First-principles data

A Cl atom (in Cl5Si2; bonded to Si, and to Cu of the surface; Cl-Si 2.09 Å, Cl-surface Cu 2.60 Å) of reacted Si2Cl6 (split into Cl5Si2 (on Cu) and Cl (on Cu)) on bare Cu(100) (coverage 0.99 per nm²) was studied in r2SCAN+rVV10 (remark: other products may be lower), where its height above the adsorbate-free surface's top heavy atom equals 2.6 Å.
The band of the O-H stretch of weakly hydrogen-bonded OH bonded to Si (the lower in wavenumber of 2 such; one mode per cell) at the reacting site before the step O-HfI3* + H → O-HfI2* + HI (earlier: HfI4 binds at O-H and loses I as HI) on α-cristobalite SiO2(101) with 4.9 single silanols per nm² (1.6 nm² cell) was studied in r2SCAN+rVV10, where its mean length of the stretching bonds equals 0.969 Å, its Cartesian force constant between the bond's two atoms (along the bond) equals 44.8 eV/Å² and its hydrogen-bond length from H to I equals 2.60 Å.
The ligand transfer F* + CCl4 → Cl* + CFCl3, which hands Cl to a top La atom (originally bonded to 9 F) on (0001) surface of LaF3 (surface area of 1.33 nm² per cell) was studied in RPBE//r2SCAN+rVV10 (remark: not checked against measurements), where its adsorption energy before reaction (negative if bound) equals 0.29 eV.
Within rev-vdW-DF2, the dissociation of adsorbed HCOOH into adsorbed COOH and H on Ru(10-15) with 1.8 preadsorbed Cp ligands per nm² (in-plane cell area 1.69 nm²) (remark: this method missed its lab check on clean surfaces' barriers; no saddle, as the path falls straight to the products) is found to have an energy of the proposed path's top above the adsorbed reactant of 0.02 eV and an energy of the proposed path's top above the separately adsorbed products of 0.86 eV.
Within PBEsol on HSE06 geometries, a nearest-neighbor Li_Ga–Va_O pair in beta-Ga2O3 (charge +1, spin 1/2, on the Ga site with 4 O at a mean 1.84 Å and the O site with 3 Ga at a mean 1.91 Å, about C1 symmetry, nucleus: Ga with 4 O at 1.83 to 1.86 Å, 3.34 Å from the atom with the most spin) (remark: the isotropic part lacks core polarization) is found to have an isotropic ⁶⁹Ga hyperfine coupling a of -22.6 MHz and an axial ⁶⁹Ga hyperfine coupling b (A∥ = a + 2b) of 0.67 MHz.
The etch step (*GeH)(*Si)2SiH + F2(g) → (*Si)2SiHF + *GeHF (F2 breaking the Si-Ge dimer bond) on (100) surface of Si0.5Ge0.5 in the 2×1 reconstruction with one H at each end of every dimer (silicon atom with starting bonds of 1.49 Å to hydrogen, 2.35 and 2.36 Å to silicon and 2.46 Å to germanium, losing the 2.46 Å bond, 1.22 nm² simulation cell) was studied in r2SCAN+rVV10 (remark: one random arrangement of the alloy), where its length of the new Si-F bond in the product equals 1.60 Å and its length of the new Ge-F bond in the product equals 1.78 Å.
Within HSE06 on r2SCAN geometries, a Ga atom (bonded to 4 O; 2.78 Å from the defect) at an O vacancy with one H 2.5 Å away (charge -1; as H on metal; the missing O was bonded to 2 In and 2 Zn; the metals nearest to the vacant site are In at 1.7 Å, Zn at 1.8 Å, In at 2.1 Å, Zn at 2.3 Å and Ga at 3.4 Å) in reduced-density amorphous InGaZnO4 (ρ = 5.24 g cm⁻³) (remark: such values missed their lab check; a learned potential made the glass; it may ionize in a larger cell; metals trap two of the electrons, and in HSE06 such forms are almost never as stable as charge +1) is found to have a quadrupole coupling C_Q of ⁷¹Ga of 26.5 MHz.
O_i near the a-Al2O3/a-In3GaZn2O8 interface (3.6 Å into the amorphous Al2O3 from interface 1, bonded to 1 Al + 1 In + 1 O at charge +1, bonded to 3 Al at charge -2) was studied in TASK (remark: one site in one model; a metastable level in HSE06; the glass itself may hold the carrier; not converged with the cell's size; the same calculation in HSE06 missed its lab check), where its transition level above valence band of amorphous In3GaZn2O8 (0/-1) equals 0.64 eV and its transition level above valence band of amorphous In3GaZn2O8 (-1/-2) equals 0.83 eV.
Within r2SCAN+rVV10, the reaction N-H* + Co(iPr-amd)2 → N-Co(iPr-amd)* + HiPr-amd (first ligand exchange; iPr-amd = N,N'-diisopropylacetamidinato) on β-Si3N4(0001) terminated with 6.0 NH2 and 6.0 NH groups per nm² (A = 1.50 nm² per surface cell) (remark: not checked against measurements; a structure isn't fully relaxed) is found to have an adsorption energy before reaction (negative if bound) of -0.97 eV, a reaction energy (from the separated reactants to the separated products) of 0.45 eV, a reaction energy (from the separated reactants to the separated products, at the best site found) of 0.03 eV and a reaction energy (from the separated reactants to the adsorbed products, before desorption) of -0.57 eV.
Within HSE, oxygen vacancy with incorporated nitrogen near the interface of amorphous HfO2 on amorphous SiO2, model 2 (a-HfO2 side of interface 1, d = 0.3 Å) (remark: one site in one model; a lower structure may be missing; the passivant doesn't stay bonded at the defect; includes a wider rearrangement of the stack; its depth differs with its charge; not checked against measurements) is found to have a binding energy (positive if bound) relative to a free N atom (Fermi level at the VBM of amorphous HfO2) of 5.37 eV.
The reaction S(g) → S(surface) on S/Ag(111) with 13.9 S atoms nm⁻² adsorbed on the originally clean surface (surface area of 0.86 nm² per cell) was studied in RPBE//r2SCAN+rVV10 (remark: r2SCAN+rVV10 missed its lab check; a rebuilt layer, which a real surface needn't reach), where its mean reaction energy (from zero up to this coverage) equals -2.92 eV.
Within harmonic transition-state theory on r2SCAN+rVV10//rev-vdW-DF2, the reaction Ir(hfac)(CO)2* → Ir(CF3C(O)CC(CF3)O)(CO)2* + H* on Ir(100) (hfac: hexafluoroacetylacetonate) (remark: the same calculation in rev-vdW-DF2 missed its lab check on barriers; it probably has a faster way to split) is found to have a log10 of the forward rate constant in s⁻¹ (200 °C) of 8.3, a log10 of the forward rate constant in s⁻¹ (300 °C) of 9.1, a log10 of the forward rate constant in s⁻¹ (400 °C) of 9.7, a log10 of the backward rate constant in s⁻¹ (300 °C, per site at unit coverages) of 3.4 and a log10 of the reaction probability per collision from the gas (300 °C) of 0.0.
A nearest-neighbor Si_C–Va_C pair in 4H-SiC (one C(h) and one C(k) site, total magnetic moment 1 μB in charge state +1 and 0 μB in charge state 0, metastable configuration for charge +1) was studied in DD-r2SCAN (remark: from an extrapolated curve; such barriers missed their lab check, and real ones can be far lower), where its classical capture barrier from the configuration-coordinate curves (hole capture at charge 0) equals 0.65 eV.
gaseous GeH3(NiPr2) (name: (diisopropylamino)germane) was studied in G0W0@ωB97X-D3(BJ)//ωB97X-D3(BJ), where its binding energy of occupied level 7 (counted from the highest, with levels of like energy grouped) equals 13.2 eV, its binding energy of occupied level 8 (counted from the highest, with levels of like energy grouped) equals 13.7 eV, its binding energy of occupied level 9 (counted from the highest, with levels of like energy grouped) equals 14.1 eV, its binding energy of occupied level 10 (counted from the highest, with levels of like energy grouped) equals 14.7 eV, its binding energy of occupied level 11 (counted from the highest, with levels of like energy grouped) equals 14.9 eV and its binding energy of occupied level 12 (counted from the highest, with levels of like energy grouped) equals 15.5 eV.
Within B2GP-PLYP-D3(BJ)//ωB97X-D3(BJ), the gas-phase dissociation WCl4(OiPr)2 → WCl3(OiPr)2 + Cl (remark: not checked against measurements) is found to have a bond dissociation energy at 0 K of 2.82 eV.
a bilayer of GaSe-type GaInTe2 (Te-Ga-In-Te from the bottom) in AbbA AccA stacking (sites lettered from the bottom, anions in capitals) was studied in HSE06-D3(BJ) on r2SCAN+rVV10 geometries (remark: not checked against measurements; sensitive to the layer spacing, which this method didn't relax), where its energy relative to AbbA BaaB stacking equals 153.29 meV per unit cell.
Within HSE06 ΔSCF on r2SCAN+rVV10 geometries, a C atom (in C5H2F6O2; bonded to 2 C and O) of reacted hexafluoroacetylacetone (enol) (inserted into a surface Si-Si bond) on Si(100)-(2×1), with one NH2 and one H on each dimer, and every NH2 on the same side of the row (coverage 0.85 per nm²) (remark: its lab check passed, but had no case like this; other products may be lower; less sure, as electrons probably drifted into a level that the hole pulls down) is found to have a core-level C 1s binding energy (from the vacuum level of the adsorbate-free surface, calibrated to one measured line) of 291.23 eV.
Within dielectric-dependent r2SCAN hybrid on r2SCAN geometries, oxygen interstitial at a perfect basal screw dislocation with b = 1/3⟨11-20⟩ in GaN (P63mc) (Burgers vector 1/3⟨11-20⟩, line along ⟨11-20⟩, core structure: shuffle set, in the middle of a six-membered ring, one defect per 12.7 Å of line) (remark: the same calculation in r2SCAN missed its lab check in Si; the core shifts or is rebuilt, so it depends on the defects' spacing) is found to have a binding energy to the dislocation (positive if they attract, charge 0) of 3.88 eV.
a short-circuited Ru(0001)/wurtzite AlN(0001)/Ru(0001) capacitor (16 cation planes thick, hcp Ru strained to fit the film, abrupt single-domain model, planes counted from the interface that the polarization points away from) was studied in r2SCAN+rVV10 (remark: not checked against measurements), where its out-of-plane polar cation-anion offset in cation plane 1 equals 0.56 Å, its out-of-plane polar cation-anion offset in cation plane 2 equals 0.59 Å, its out-of-plane polar cation-anion offset in cation plane 3 equals 0.59 Å, its out-of-plane polar cation-anion offset in cation plane 4 equals 0.59 Å, its out-of-plane polar cation-anion offset in cation plane 5 equals 0.59 Å and its out-of-plane polar cation-anion offset in cation plane 6 equals 0.59 Å.
Within collision theory for hard spheres 5 Å across, the gas-phase ligand exchange Ti(N(CH3)2)2Cl2 + BH3 → TiH(N(CH3)2)Cl2 + BH2N(CH3)2 (remark: not checked against measurements; no saddle was found, and the real rate may be far lower) is found to have a log10 of an upper bound on the rate constant in cm³ molecule⁻¹ s⁻¹ (100 °C, high-pressure limit) of -9.2, a log10 of an upper bound on the rate constant in cm³ molecule⁻¹ s⁻¹ (200 °C, high-pressure limit) of -9.2, a log10 of an upper bound on the rate constant in cm³ molecule⁻¹ s⁻¹ (300 °C, high-pressure limit) of -9.1 and a log10 of an upper bound on the rate constant in cm³ molecule⁻¹ s⁻¹ (400 °C, high-pressure limit) of -9.1.
Within r2SCAN with HSE06 band edges, a Fe_Pb center in Pb2ZrTiO6 (R3m) (at the 3a Wyckoff position, CN = 9 (O), d_avg = 2.77 Å, Δμ_i = 0 for all exchanged species, referenced to the pure elements) (remark: a lower state may be missing; not checked against measurements) is found to have a formation energy with Fermi level in mid gap of 0.74 eV and a most stable charge with Fermi level in mid gap of 1 e.
Within r2SCAN on HSE06 geometries, a nearest-neighbor B_Al–Zr_Al pair in AlN (charge 0, spin 1/2, about C1 symmetry, nucleus: N with 4 Al at 1.90 to 1.92 Å, 3.5 Å from the atom with the most spin) is found to have a quadrupole coupling eQVzz/h of ¹⁴N of 0.41 MHz and a net spin on the atom (in its Voronoi cell) of 0.026 electrons.
Mn in place of Ti paired with a vacancy of O at the head-to-tail 90° domain wall on (101) in tetragonal PbTiO3 (defect in charge state 0 at (0.5, 0.5, 0.5) and (0.5, 0.5, 0) of the paraelectric reference cell, areal density one per 89 Å² of wall) was studied in HSE06 on r2SCAN+rVV10 geometries (remark: not checked against measurements), where its binding energy to the wall (positive if they attract) equals 0.354 eV and its size of its energy difference between the two domains equals 0.051 eV.
An O vacancy with added 2 H (charge +2; 0.4 Å into the amorphous Al2O3 from the interface; nearest its centre are H at 0.7 Å, H at 1.4 Å and O at 1.8 Å) in a stack of amorphous Al2O3 on amorphous SiO2 was studied in PBEsol on HSE06 geometries (remark: atoms' shifts narrowly missed their lab check; one small model of the interface; includes a wider rearrangement of the stack), where its initial-state O 1s binding-energy shift caused by the defect (one atom 2.8 Å from the defect's centre) equals 1.11 eV, its initial-state Al 2p binding-energy shift caused by the defect (one atom 2.9 Å from the defect's centre) equals 2.13 eV, its initial-state O 1s binding-energy shift caused by the defect (one atom 3.1 Å from the defect's centre) equals 1.07 eV, its initial-state O 1s binding-energy shift caused by the defect (one atom 3.2 Å from the defect's centre, the lower in value of 2 sorts there) equals 1.24 eV, its initial-state O 1s binding-energy shift caused by the defect (one atom 3.2 Å from the defect's centre, the higher in value of 2 sorts there) equals 1.44 eV and its initial-state Al 2p binding-energy shift caused by the defect (one atom 3.2 Å from the defect's centre) equals 1.20 eV.
Within r2SCAN+rVV10, the ligand transfer F* + BCl3 → Cl* + BFCl2, which hands Cl to the added Hf atom (originally bonded to 6 F) on HfF4(100) with a single HfF4 unit added (surface area of 1.52 nm² per cell) (remark: not checked against measurements) is found to have an energy of the most strongly bound state found (relative to the separated reactants) of -1.24 eV and a reaction energy (from the most strongly bound state found to the separated products) of 0.90 eV.
Within r2SCAN+rVV10, B/Lu co-substituted wurtzite AlN with cation-site fractions of 4.17% B and 4.17% Lu (relaxed lattice parameters and positions (zero stress), one Al44B2Lu2N48 SQS, no configurational averaging) is found to have a mean bond length of Lu of 2.121 Å.
cubic SrTiO3 (Pm-3m) doped with H on 4.17% of the O sites (2.1×10²¹ cm⁻³) (neutral dopants arranged periodically, fixed undoped r2SCAN cell, without spin-orbit interaction) was studied in r²SCAN (remark: not checked against measurements), where its Fermi level above the conduction band edge (undoped host with as many electrons in jellium) equals 0.227 eV.
Within PBEsol at r2SCAN's lattice, a nearest-neighbor Ge_Y–N_O pair in cubic Y2O3 (charge +1, C1 symmetry, local vibrational mode: the 2nd highest of 4, mainly a stretch of Ge-N) (remark: its lab check passed, but had no case like this) is found to have a harmonic wavenumber of 622 cm-1.
Within RPBE//r2SCAN+rVV10, the reaction GeH3C4H9(g) → GeH2C4H9* + H* (dissociative adsorption) at the two atoms of one dimer (bare Ge and bare Ge) on otherwise H-saturated Ge(001)(2×1) (A = 2.56 nm² per surface cell) (remark: not checked against measurements) is found to have an adsorption energy before reaction (negative if bound) of 0.07 eV and a reaction energy (from the separated reactants to the product) of -0.92 eV.
Within HSE06 (relaxed in HSE06), one added water molecule (whole or as two hydroxyls) in amorphous Ga-Zn oxide (Ga:Zn = 2:1) (at a site beside a void where it rests at charge 0 as a whole molecule, with O bonded to Zn at 2.05 Å, Fermi level at the conduction band minimum, against water vapour) (remark: a learned potential made the glass; not checked against measurements, and a related check on crystals missed; without dispersion; one site in one model) is found to have a formation energy (charge 0) of -0.63 eV.
Within GGA-PBEsol, palladium solute at the Σ9 (221)[1-10] coincidence-site-lattice symmetric tilt boundary in bcc molybdenum (area per solute atom of 0.89 nm²) (remark: the same calculation in r2SCAN missed its lab check) is found to have a segregation energy from a substitutional site in bulk Mo (negative if bound) (most stable site) of -1.38 eV.
Within r2SCAN with half a core hole, an O atom (neighbours Ga at 1.84 Å (which has 4 O), In at 2.07 Å (5 O), In at 2.24 Å (6 O)) in In-Ga-O in the amorphous phase (In:Ga at. ratio 1:1) (no defects, quench #6, broadening = 1 eV, energy calibrated to expt. ZnO peak) (remark: such values missed their lab check; a learned potential made the glass) is found to have an onset of the O K-edge absorption (where the cross-section reaches 0.25 Mb) of 531.84 eV, a centroid of the O K-edge absorption (over 528 to 548 eV) of 538.62 eV, a peak energy of the O K-edge absorption (1st of 3 peaks) of 533.9 eV, a peak energy of the O K-edge absorption (2nd of 3 peaks) of 536.3 eV and a peak energy of the O K-edge absorption (3rd of 3 peaks) of 538.6 eV.